Computed values

Q: What does r2SCAN+D4 give for PTeBr$_9$ (Ima2)?
A: The density ρ is 3.89 g/cm3 and the decomposition energy (negative if stable) is -4 meV atom⁻¹.

Q: What does PBEsol, Reuss's bound at 300 K give for Ac$_4$Sn$_3$ (I$\bar{4}$3d)?
A: The Reuss lower bound on the bulk modulus at T = 300 K from GGA-PBEsol is 42.7 GPa.

Q: What does r2SCAN+rVV10 give for ReTc$_5$Sn$_2$As$_{12}$ (Fmm2)?
A: The formation enthalpy is -0.27 eV/atom.

Q: What does HSE06 give for HgTaWS$_4$ (Amm2)?
A: The formation enthalpy is -0.89 eV/atom.